Simulation summary

According to HSE06, interstitial H near the interface of SiO2 on Si(110) (7.5 Å into the Si from interface 2, bonded to 2 Si at charge +1, bonded to 1 Si at charge -1) (remark: one site in one model; a metastable level; this method missed its lab check) has a 0/-1 trap level above the valence band edge of amorphous SiO$_2$ of 4.19 eV and an energy from the 0/-1 transition level up to the amorphous SiO$_2$ CBM of 3.29 eV.

At the HSE06 level, a C vacancy near the SiO$_2$/4H-SiC interface, with SiO$_2$ on both polar faces (C-terminated (000$\bar{1}$) 4H-SiC/SiO$_2$ interface 2, site 3.1 Å from it on the 4H-SiC side, bonded to 4 Si) (remark: one site in one model; the carrier is trapped on other atoms nearby; this method missed its lab check) shows a 0/-1 trap level above the valence band edge of amorphous SiO$_2$ of 4.96 eV and an energy from the 0/-1 transition level up to the amorphous SiO$_2$ CBM of 2.52 eV.

At the HSE06 level, interstitial H near the interface of monoclinic HfO2(001) on amorphous SiO2 (0.6 Å into the monoclinic HfO2 from interface 2, bonded to 1 O at charge +2, bonded to 1 Hf + 1 Si at charge -1) (remark: one site in one model; a metastable level; a lower state of another sort isn't counted; the H stays a proton, with its electrons on the stack's own atoms; its depth differs with its charge; this method missed its lab check) shows a 0/-1 trap level above the valence band edge of amorphous SiO$_2$ of 3.86 eV and an energy from the 0/-1 transition level up to the amorphous SiO$_2$ CBM of 3.61 eV.

At the HSE06 level, interstitial-type H defect near the boundary of non-crystalline SiO$_2$ on non-crystalline InGaZnO$_4$ (site in a-InGaZnO$_4$ at 0.9 Å from interface no. 1, bound to 1 O in the +1 state and to 2 Ga in the -1 state) (remark: one site in one model; one charge is only metastable; this method missed its lab check) shows a +1/-1 trap level above the valence band edge of amorphous SiO$_2$ of 4.15 eV and an energy from the +1/-1 transition level up to the amorphous SiO$_2$ CBM of 3.32 eV.

According to HSE06, an O vacancy close to the o-Hf$_{0.5}$Zr$_{0.5}$O$_2$(100)/a-SiO$_2$ heterointerface (site 5.7 Å inside orthorhombic Hf$_{0.5}$Zr$_{0.5}$O$_2$, counted from interface 2, coordinated to 2 Hf and 1 Zr) (remark: one site in one model; a metastable level; this method missed its lab check) has a -1/-2 trap level above the valence band edge of amorphous SiO$_2$ of 5.31 eV and an energy from the -1/-2 transition level up to the amorphous SiO$_2$ CBM of 2.17 eV.

At the HSE06 level, a vacant O site near the interface of SiO$_2$ on Si$_3$N$_4$ (d = 0.4 Å from interface 1 into a-SiO$_2$, local coordination 2 × Si) (remark: one site in one model; the carrier is trapped on other atoms nearby; this method missed its lab check) shows a -1/-2 trap level above the valence band edge of amorphous SiO$_2$ of 6.23 eV and an energy from the -1/-2 transition level up to the amorphous SiO$_2$ CBM of 1.24 eV.

At the HSE06 level, an O vacancy near the interface between monoclinic ZrO$_2$(001) and amorphous SiO$_2$, ZrO$_2$ on top (layer: amorphous SiO$_2$, distance from interface 1: 0.6 Å, bonded atoms: 1 Si + 1 Zr) (remark: one site in one model; a metastable level; this method missed its lab check) shows a +1/0 trap level above the valence band edge of amorphous SiO$_2$ of 4.51 eV and an energy from the +1/0 transition level up to the amorphous SiO$_2$ CBM of 2.97 eV.

According to HSE06, an N vacancy near the interface of SiO2 on the polar faces of GaN (5.9 Å into the GaN from interface 2, the N face, (000-1), of GaN against SiO2, at a site bonded to 4 Ga) (remark: one site in one model; this method missed its lab check) has a 0/-1 trap level above the valence band edge of amorphous SiO$_2$ of 4.18 eV and an energy from the 0/-1 transition level up to the amorphous SiO$_2$ CBM of 3.29 eV.

According to HSE06, the H interstitial at the SiO$_2$/Si$_{0.75}$Ge$_{0.25}$(001) interface (Si$_{0.75}$Ge$_{0.25}$ strained to Si) (in Si$_{0.75}$Ge$_{0.25}$, 0.9 Å from interface 2, bonds to 2 Si in charge state +1, to 1 Si in charge state -1) (remark: one site in one model; a metastable level; this method missed its lab check) has a 0/-1 trap level above the valence band edge of amorphous SiO$_2$ of 4.81 eV and an energy from the 0/-1 transition level up to the amorphous SiO$_2$ CBM of 2.66 eV.

At the HSE06 level, O-vacancy defect near the interface of an amorphous Al$_2$O$_3$ film on amorphous SiO$_2$ (d = 5.9 Å from interface 2 into a-SiO$_2$, local coordination 2 × Si) (remark: one site in one model; a metastable level; not converged with the cell's size; this method missed its lab check) shows a +1/0 trap level above the valence band edge of amorphous SiO$_2$ of 1.26 eV and an energy from the +1/0 transition level up to the amorphous SiO$_2$ CBM of 6.21 eV.